Computed values

SrNiGe3 (strontium nickel germanide) [#107] by PET-OMat-S (machine-learned potential) → elastic constant C44 40.11 GPa, Poisson's ratio (Hill average) 0.292, longitudinal speed of sound in a polycrystal 4.385 km/s, transverse speed of sound in a polycrystal 2.378 km/s, elastic Debye temperature 293.6 K
ZrSiC2 [R3m] by SevenNet-0 (machine-learned potential) → elastic constant C44 25.06 GPa, Poisson's ratio (Hill average) 0.374, longitudinal speed of sound in a polycrystal 7.496 km/s, transverse speed of sound in a polycrystal 3.367 km/s, elastic Debye temperature 476.6 K